Computed values

monoclinic TlF3 [C2], no spin by r²SCAN+rVV10 => calculated VBM–CBM gap 1.88 eV
tetragonal VTiO4 [I41md] by r²SCAN+U => V/N 10.1 Å³/atom
monoclinic FeMnF6 [C2/c] by r²SCANh => V/N 12.5 Å³/atom
orthorhombic YLuO2I2 [Pmma] by HSE06+D3 => net spin moment 0.00 μB per atom
orthorhombic Cu2PbBaS4 [Ama2] by DFT-r2SCAN => calculated density 5.13 g/cc, crystal binding energy relative to isolated atoms 3.91 eV atom⁻¹
cotunnite-type CaCl2 [Pnma] by vdW-DF-cx => calculated density 2.74 g/cc; vs experimental value: CaCl2 (hydrophilite, Pnnm): density 2.15 g/cm³
CrB-type NbB by r²SCAN, harmonic => frequency of the lowest-lying optic mode at the Brillouin-zone centre (r²SCAN, imaginary taken as negative) 223 cm^-1, r2SCAN wavenumber of the highest optical mode at Γ excluding the non-analytical term 603 cm^-1, r2SCAN frequency of the softest cell-doubling mode (imaginary shown as negative) 165 cm^-1, largest imaginary phonon frequency (r2SCAN, given as negative, 0 if none) 0 cm^-1, maximum phonon energy ħω_max (r²SCAN) 661 cm^-1, mean phonon wavenumber at the r²SCAN level 397 cm^-1
trigonal Bi3Mn4O15N [P312] by r²SCAN+U+rVV10 => largest atomic magnetic moment 2.55 μB, magnetization 0.00 T, energy advantage of parallel spin alignment over the best alternative arrangement -6 meV per magnetic atom; vs experimental value: Bi3Mn4O15N (phase not stated): ordered moment 1.8 μB (for Mn, 3 K, field-induced antiferromagnetic order at 10 T; no long-range order in zero field, neutron powder diffraction)